{"compound": "Ir (fcc) sigma-9 (221)[1-10] symmetric tilt boundary containing P", "system": "solute on the Ir site 0.9 Å away from the interface plane, boundary area of 0.89 nm² per solute atom", "method": "r2SCAN meta-GGA", "remark": "this method missed its lab check; the solute relaxes over 1 Å off that site", "E_seg relative to a substitutional site in bulk Ir (negative if bound) [eV]": -1.45}